DFT results

Crystal; Space group; System; Method; Remark; Result
W3TaS7Te; P1; point defect V_{S} (q = 0) (site 4 of 7), 24-atom simulation cell, with respect to the elemental phases; rVV10; doubtful: it relaxed to a cell whose proportions differ from the given one's by over 8%; formation energy 3.25 eV
MoW3V3; P-1; (100) surface plane, 9.2 Å thin film; r2SCAN+SOC; -; work function 4.16 eV